At the PET-OMat-S (machine-learned potential) level, the neutral Al vacancy (V_Al) in AlCuF6 (R-3, no. 148) (32-atom supercell, elemental reference states) shows an energy of formation of 15.48 eV.

At the LDA+U level, the neutral F vacancy (V_F) in F6GaRu (R-3, no. 148) (supercell of 32 atoms) (remark: doubtful) shows a calculated largest energy gap near the Fermi level of 0.571 eV.

According to GAM, a Si-for-Sb substitution (Si_Sb) (site 5 of 5) in ordered In0.25Al0.75As0.375Sb0.625 (R3m, no. 160) (1 of 15 replaced) (remark: doubtful: it includes the strain energy of another functional's geometry) has a substitution energy of 0.96 eV.

According to HISS+SOC, an atomically thin sheet of F2O2U (R-3m, no. 166) (2-layer) has a calculated E_gap of 5.99 eV.

At the PBEsol+DMFT level, a Pd-for-Cu substitution (Pd_Cu) in chalcopyrite BCuSe2 (doped with 6.25% palladium) shows a highest long-lived on-site d-electron moment in the paramagnetic (PM) phase of 0.035 μ_B and a highest instantaneous on-site magnetic moment of the d electrons of 0.430 μ_B.

At the GGA-PBEsol level, Ag3Ca4Ge (R-3m, no. 166) shows a N(E) within ~0.4 eV of EF of 0.439 states/eV per atom.

According to HSEsol, a Hf-for-Pd substitution (Hf_Pd) in PdSe2 (Pa-3, no. 205) (1 of 8 replaced) has a N(E) within ~0.4 eV of EF of 0.467 states/eV per atom.

At the GGA-PBEsol level, a (11-20) slab of C3MoNTi3 (R3m, no. 160) (6.0 Å slab) shows a γ_surf of 3.34 J/m².

At the GGA-PBEsol level, Ga4In3P7 (R3m, no. 160) shows a c13 of 40.01 GPa, a c33 of 153.8 GPa, a c44 of 36.36 GPa, a ν_VRH of 0.267 and a hardness (Vickers, empirical estimate) of 6.236 GPa.

According to r²SCAN, the (001) surface of Ta5Ru6Ni (Immm) (12.8 Å film) has an average nearest-neighbor distance of 2.602 Å, a slab thickness d between the centres of the outermost atoms of 11.10 Å and a minimum nearest-neighbour distance of 2.518 Å.

According to r²SCAN, a (0 1 0) slab of C4Hf2NbW (C2/m, no. 12) (6.3 Å slab) has a γ_surf of 3.26 J/m².

At the r²SCAN level, MgCdSSe (Pm) (remark: doubtful) shows a hole eff. mass (directional harmonic avg.) of 0.725 m_e.

At the HSE06 level, a (0 0 1) slab of GaIrY (Pnma, no. 62) (3.8 Å slab) (remark: doubtful) shows a N(E) within ~0.2 eV of EF of 0.398 states/eV per atom.

At the GGA-PBEsol level, the (110) surface of NbVRu2 (P4/mmm) (4.1 Å film) shows a workfunction of 4.52 eV.

According to r2SCAN+D3(BJ), a (0 0 1) slab of O4TaV (P2_1/c, no. 14) (10.0 Å slab) has a valence band maximum below the vacuum level of 4.87 eV.

At the HSE06 level, Mg2GeSiN4 (I-4) shows a cell parameter a of 6.550 Å, a b of 8.254 Å, a cell parameter along the c axis of 4.632 Å, a density of 3.852 g/cm³, an average nearest-neighbor distance of 1.848 Å and an average distance from Si to its 4 nearest neighbors of 1.750 Å.

At the r²SCAN level, a (1 0 0) slab of BaGeIr (P4/nmm, no. 129) (4.2 Å slab) shows an average nearest-neighbor distance of 2.620 Å, a slab thickness d between the centres of the outermost atoms of 3.119 Å and a minimum nearest-neighbour distance of 2.398 Å.

At the rev-vdW-DF2 level, a Cl-for-N substitution (Cl_N) (site 2 of 7) in HfN7TiZr5 (Cm, no. 8) (1 of 21 replaced) (remark: doubtful: it includes the strain energy of another functional's geometry) shows a substitution energy of 2.89 eV.

At the LDA level, Ge2Si2C (Imm2) shows a N(E) within ~0.4 eV of EF of 0.094 states/eV per atom.

According to r2SCAN+rVV10, a (1 0 0) slab of As2BaNiTi (I-4m2, no. 119) (8.0 Å slab) has a workfunction of 3.96 eV.

According to HSE06, a (1 1 0) slab of AgBSe2 (I-42d, no. 122) (6.0 Å slab) has a γ_surf of 0.17 J/m².

According to HSE06, a neutral Pt antisite on the S site (Pt_S) (site 5 of 5) in ordered SnPtS3.5Te0.5 (Cm, no. 8) (24-atom supercell, elemental reference states) has an energy of formation of 1.65 eV.

According to r²SCAN, Ge substituting for Mo (6-fold site) in Mo3B2 (P4/mbm) (4.17% Ge) has a cell parameter a of 6.013 Å, a cell parameter along the c axis of 3.153 Å, an avg. dopant–NN distance (6 neighbors) of 2.464 Å and a relative change in volume per atom of 0.325 %.

At the BLYP level, Ca5HP3 (P6_3/mcm, no. 193) shows a calculated largest energy gap near the Fermi level of 0.626 eV and a calculated E_LUMO − E_HOMO of 0.626 eV.